{"compound": "Sr2PdI", "space_group": "P21/m", "method": "PET-OMat-S (machine-learned potential)", "lowest optical phonon at the zone centre (negative if imaginary) [cm⁻¹]": 46.50}
{"compound": "In₂GaBP₄", "space_group": "I-42m", "method": "AM05", "theoretical band gap [eV]": 0.74}
{"compound": "Cs3SO4F", "space_group": "P-43m", "method": "DFT-HSE06", "theoretical smallest direct gap [eV]": 6.164, "shear modulus (Hill average) [GPa]": 11.39, "Young's modulus (Hill average) [GPa]": 29.59, "elastic constant C11 [GPa]": 39.14, "elastic constant C12 [GPa]": 17.25, "elastic constant C44 [GPa]": 11.70}
{"compound": "Ti4W5", "space_group": "I4/mmm", "method": "HISS", "volume [Å³ per atom]": 16.0}